Computed values

| Compound | Case | Method | Remark | Result |
|---|---|---|---|---|
| SF6 adsorbed on OH-terminated 4H-SiC(0001), with one OH on each top Si atom | molecular adsorption, coverage 1.02 nm⁻² | r2SCAN+rVV10 | an idealized termination | net Bader charge on the adsorbate -0.01 e; vacuum level shift on adsorption -0.03 eV |
| inward diffusion of O at the Si-terminated NbSi2(10-12) surface | the most weakly bound atom of an adsorbed layer of 4.9 O atoms/nm² (5 per cell), with the others left on the surface, from its most stable site on the surface to that up to 2.15 Å deep | r2SCAN+rVV10 + harmonic transition-state theory on rescaled rev-vdW-DF2 geometries and vibrations | not checked against measurements; a lower route may have been missed; the saddle leads to a state with another adatom moved | log10 of the rate constant in s⁻¹ (200 °C) -8.8; log10 of the rate constant in s⁻¹ (300 °C) -5.0; log10 of the rate constant in s⁻¹ (400 °C) -2.3 |